Calculated properties

The band of the antisymmetric C-H stretch of CH3 bonded to Si (4 modes per cell) at the reacting site after the step O-H* + SiMe3(OMe) → O-SiMe2(OMe)* + CH4 on α-cristobalite SiO2(101) with 4.9 single silanols per nm² (1.6 nm² cell) was studied in rev-vdW-DF2 (remark: not checked against measurements; the product may have lower forms), where its IR intensity per cell from the dynamic dipole normal to the surface equals 4.7 km/mol.